Task: estimate the DFT (r2SCAN) result for the Ga2 Mn1 (101) surface (space group P1̄).
Answer: surface energy 1.00 J/m²

Q: What does r²SCAN+U+rVV10 give for farringtonite-type Co₃(PO₄)₂?
A: The magnetization M is 0.00 μB per atom.

Q: What does r²SCAN+rVV10 give for Mo1 Rb2 S4 (space group Pnma)?
A: The theoretical density is 3.18 g/cm3, the formation energy with respect to competing phases is -55 meV per atom and the atomisation energy per atom is 3.99 eV atom⁻¹.

Q: What does DFT (r2SCAN) give for half-Heusler LiMgSb (space group F-43m)?
A: The magnetization M is 0.00 μB per atom.

Q: What does DFT (r2SCAN) give for Mg2 P2 Zn1 (space group P3m1)?
A: The magnetization M is 0.00 μB per atom.

Q: What does the RPA on the bulk modulus (on r²SCAN's orbitals) give for N2 Ni1 Zr2 (space group I4/mmm)?
A: The bulk modulus K calculated within the RPA is 236 GPa.

Q: What does r²SCAN+rVV10 give for Ga2 S2 Te1 (space group I4₁md)?
A: The modulus of elasticity in shear is 24 GPa and the tensile modulus is 57 GPa.

Task: estimate the diffusion Monte Carlo on cohesion (with LDA's fixed nodes, against r²SCAN+rVV10) result for Ca1 O1.
Answer: DMC correction to the cohesive energy -0.30 eV atom⁻¹

Task: estimate the DFT (r2SCAN) result for tetragonal Ruddlesden-Popper Sr3Hf2O7 (space group I4/mmm).
Answer: cell volume per atom 14.7 Å³/atom

Task: estimate the DFT (r2SCAN) result for Na1 O6 Sb1 Sr3 (space group R3̄c).
Answer: bulk modulus 99 GPa

Task: estimate the DFT (r2SCAN) result for Ba3Gd2O7 (space group I4/mmm).
Answer: cell volume per atom 17.8 Å³/atom

Q: What does DFT (r2SCAN) give for N2 Sc1 Zr2 (space group Immm)?
A: The theoretical density is 5.84 g/cm3, the formation energy with respect to competing phases is 107 meV per atom, the atomisation energy per atom is 6.60 eV atom⁻¹ and the density of states at the Fermi level is 0.57 per eV per atom.

Q: What does DFT (r2SCAN) give for Ho5Ir2O12 (space group C2/m) (remark: 4f levels left out)?
A: The computed band-gap energy is 0.00 eV.

Q: What does r²SCAN, harmonic give for Lu1 N1 Ti2 (space group Cmmm)?
A: The min. optical phonon freq. at Γ (DFT-r2SCAN, neg. if imag.) is 150 cm-1, the highest zone-centre mode frequency from r²SCAN, neglecting LO–TO splitting is 567 cm-1, the minimum r2SCAN phonon frequency at cell-doubling zone-boundary points (negative if imaginary) is 67 cm-1, the wavenumber of the largest imaginary mode at the r²SCAN level (written as negative, 0 if absent) is 0 cm-1, the maximum phonon frequency (r2SCAN) is 572 cm-1 and the r²SCAN mean phonon frequency is 267 cm-1.

Q: What does DFT (r2SCAN) give for B2 Fe5 Ge1 (space group I4/mcm)?
A: The magnetization M is 1.46 μB per atom.

Q: What does r²SCAN+DMFT at 600 K with a fixed double counting, paramagnetic give for Mn1 P1 Ta1 (space group Pnma)?
A: The computed paramagnetic-phase band gap from dynamical mean-field theory is 0.0 eV, the maximum DMFT instantaneous local moment √⟨m_z²⟩ is 2.13 μB and the long-time local moment from DMFT is 1.06 μB.